Calculated properties

- BaI2O6 (C2/c): PBEsol V/N 17.8 Å^3/atom
- Ni2O6PdRh (R3): r2SCAN ρ_calc 6.984 g/cm³, mean nearest-neighbour (NN) spacing 1.981 Å, lattice parameter a 5.044 Å, c-axis lattice parameter 13.68 Å, Ni–neighbour distance averaged over the 6 closest atoms 2.013 Å
- La2HfO5 (Cmcm), neutral H interstitial, 48-atom cell, from the pure elements: r2SCAN+D3(BJ) E_f 1.50 eV
- CuHf4Zn (P4/mcc), (101)-oriented surface, 7.9 Å thick film: HSE06 DOS within ~0.2 eV of EF 0.727 states/eV per atom
- 1T-ZrTe2 (P-3m1): rev-vdW-DF2 (remark: doubtful) DOS within ~0.4 eV of EF 0.306 states/eV per atom
- Ag2AuCu3I8 (C2): r2SCAN ρ_calc 5.761 g/cm³, mean nearest-neighbour (NN) spacing 2.626 Å, lattice parameter a 8.767 Å, unit cell dimension b 12.12 Å, c-axis lattice parameter 8.779 Å, angle β between the conventional lattice vectors a and c 90.12 degrees
- Mo5Ta7W4 (P-43m): r2SCAN (remark: doubtful: two programs disagree under PBEsol) 589 nm refractive index 3.075, extinction coefficient at 589 nm 2.918, extinction coefficient at 193 nm 3.500
- Rh2CoSn (I4/mmm), (100) surface, 8.0 Å film: PBEsol surface energy per unit area 2.06 J/m^2
- LiYbO2, (001) film, about 7 Å thick, with Er for the outermost Yb: PBEsol (remark: 4f levels left out) E_vac − E_VBM 3.51 eV
- ordered Ga0.625Al0.375Te0.375Se0.625 (P3m1), bismuth substituting for selenium (site 5 of 5), 1 out of 15: r2SCAN+D3(BJ) ΔE_sub 2.08 eV
- trimanganese dinitride (I4/mmm), calcium substituting for manganese (5-fold site), 1 out of 24: PBEsol lattice parameter a 2.858 Å, c-axis lattice parameter 11.57 Å, mean dopant–neighbour distance over the 5 closest atoms 2.190 Å, change in cell volume per atom 3.191 %
- Rb2SnTe5 (Fmmm), antimony substituting for tellurium (6-fold site), 1 out of 20: PBEsol M_tot per cell 1 μB, highest spin moment of any atom 0.275 μB
- OsOCl2 (Immm), N substituting for O, 1 in 9: r2SCAN DOS within ~0.4 eV of EF 0.218 states/eV per atom
- In3Pd2Sr2 (C2/m), (001)-oriented surface, 13.9 Å thick film: PBEsol DOS within ~0.2 eV of EF 0.596 states/eV per atom
- V4MoIr5 (P4/mmm): PET-OMat-S (machine-learned potential) V/N 14.1 Å^3/atom
- ordered ScP0.5As0.5 (P63/mmc), (11-20)-oriented surface, 7.5 Å thick film: PBEsol theoretical E_gap 0.00 eV
- Ir7SbSi10 (P1), long dopant–dopant distance: r2SCAN (remark: doubtful: the cells may differ in a second way, such as a distortion that only some of them made, so their differences needn't come from the stated change) DOS within ~0.4 eV of EF 0.220 states/eV per atom
- Hg5Mn2 (P4/mbm), (100)-oriented surface, 14.6 Å thick film: LDA DOS within ~0.2 eV of EF 0.661 states/eV per atom, spin polarisation near the Fermi level -52.74 %, highest spin moment of any atom 3.854 μB
- PtSiZr4 (P4/mcc): mBEEF (remark: doubtful: it includes the strain energy of another functional's geometry) formation energy from the elements -0.81 eV per atom
- Al5Ca2SnSr3 (P-6m2): HSE06 DOS within ~0.4 eV of EF 0.316 states/eV per atom
- La2MgSn8 (Cmmm), germanium substituting for tin (site 2 of 3), 1 out of 24: SevenNet-0 (machine-learned potential) ΔE_sub 0.13 eV
- tetragonal hafnium(IV) oxide, (101)-oriented surface, 14.6 Å thick film: r2SCAN+D3(BJ)-ATM E_vac − E_VBM 7.05 eV
- Ca3Ir4Si4 (I-42m): TM DOS within ~0.4 eV of EF 0.390 states/eV per atom
- Ag12InAl3 (P4/mmm), neutral Al interstitial, 32-atom cell: r2SCAN DOS within ~0.4 eV of EF 0.281 states/eV per atom